Calculated properties

| formula | space group | method | near-Fermi-level density of states (DOS, window half-width ≈ 0.4 eV) [states/eV per atom] |
|---|---|---|---|
| AuWTa₂ | Ama2 | r²SCAN+SOC | 0.979 |